ordered Cs₂Hf₀.₅Ti₀.₅Cl₆ (space group R3̄m) was studied in RPBE (remark: doubtful: it includes the strain energy of another functional's geometry), where its heat of formation equals -1.87 eV/atom.
GeTi2SnO6 (space group P4/mmm) was studied in revPBE (remark: doubtful: it includes the strain energy of another functional's geometry), where its heat of formation equals -1.98 eV/atom.
Fe₃Co₄Ni₂Ga₃ (space group P3̄m1) was studied in PET-OMat-S (machine-learned potential), where its heat of formation equals -0.21 eV/atom.
Within PBE, ZrNbFe₄ (space group F4̄3m) is found to have a heat of formation of -0.20 eV/atom.
Within PET-OMat-S (machine-learned potential), In₆PSb₅ (space group P4̄m2) is found to have a heat of formation of -0.11 eV/atom.
Within PBE, InGaP2 (space group Aem2) is found to have a heat of formation of -0.31 eV/atom.
Within PBEsol, Sn₂InN (space group P6₃/mmc) is found to have a heat of formation of 0.21 eV/atom.
Within MACE-MPA-0 (machine-learned potential), ordered AgInS₀.₅Se₁.₅ (space group C2) is found to have a heat of formation of -0.44 eV/atom.
Within r²SCAN, NbSiC₂ (space group P3m1) (remark: doubtful: it includes the strain energy of another functional's geometry) is found to have a heat of formation of -0.08 eV/atom.
Within PBE+D3, GeSSe (space group P3m1) is found to have a heat of formation of -0.20 eV/atom.
Within AM05, HgZnTe2 (space group R3m) is found to have a heat of formation of -0.22 eV/atom.
BaSnO2 (space group P4mm) was studied in rev-vdW-DF2, where its heat of formation equals -2.12 eV/atom.
orthorhombic FeS₂ was studied in MS2 (remark: doubtful: it includes the strain energy of another functional's geometry), where its heat of formation equals -0.68 eV/atom. As measured, it has a formation enthalpy of -169.4 kJ/mol (marcasite, 298 K).
Within PET-MAD-S 1.6 (machine-learned potential), YInAlN₃ (space group Imm2) is found to have a heat of formation of -0.96 eV/atom.
Within LDA, CuAu-ordered AgInSe₂ is found to have a heat of formation of -0.34 eV/atom. As measured, AgInSe2 (I-42d) has a formation enthalpy of -241.8 kJ/mol.
ordered Li₂MgSi₀.₅Ge₀.₅O₄ (space group Pm) was studied in MACE-MPA-0 (machine-learned potential), where its heat of formation equals -2.52 eV/atom.
Within r²SCAN+D3(BJ), NbCl₂I₂ (space group Immm) is found to have a heat of formation of -1.25 eV/atom.
Within PBE+U, Eu₂Ru₂Al (space group Cmce) is found to have a heat of formation of -0.08 eV/atom.
Hf₂Nb₂VC₅ (space group R3m) was studied in PBEsol, where its heat of formation equals -0.74 eV/atom.
Within PBE, Pt2Ni2SiGe3 (space group Pm) is found to have a heat of formation of -0.42 eV/atom.
Sc₅In₂N₇ (space group C2/m) was studied in SevenNet-0 (machine-learned potential), where its heat of formation equals -1.32 eV/atom.
KLaZr2O6 (space group P4/mmm) was studied in SevenNet-0 (machine-learned potential), where its heat of formation equals -3.17 eV/atom.
Within PET-OMat-S (machine-learned potential), SnZnSSe (space group P4/mmm) is found to have a heat of formation of -0.36 eV/atom.
Within MACE-MPA-0 (machine-learned potential), a nanosheet of ordered Ti₀.₅Zr₀.₅BiBr is found to have a heat of formation of -0.62 eV/atom.
Within LDA, RhCo (space group Cmmm) is found to have a heat of formation of 0.31 eV/atom.
DyFe₅Al₇ (space group Imm2) was studied in PBE, where its heat of formation equals -0.40 eV/atom.
Within PBE, KTiH₃ (space group Pm3̄m) (remark: not the ground state) is found to have a heat of formation of -0.07 eV/atom.
Within LAK, ordered W₂Si₀.₅Ge₂.₅ (space group Imm2) (remark: doubtful: it includes the strain energy of another functional's geometry) is found to have a heat of formation of 0.97 eV/atom.
ordered Zr₀.₅Ti₀.₅Se₂ (space group P3̄m1) was studied in MACE-MPA-0 (machine-learned potential) (remark: doubtful: it includes the strain energy of another functional's geometry), where its heat of formation equals -1.18 eV/atom.
YMnO₃ (space group R3) was studied in revPBE (remark: not the ground state; doubtful: it includes the strain energy of another functional's geometry), where its heat of formation equals -2.56 eV/atom.
Within SCAN, ordered Ge₀.₅Si₀.₅O₂ (space group P2₁) (remark: doubtful: it includes the strain energy of another functional's geometry) is found to have a heat of formation of -2.41 eV/atom.
Within r²SCAN, ordered Ga₀.₇₅Al₀.₂₅Sb (space group P4̄m2) is found to have a heat of formation of -0.24 eV/atom.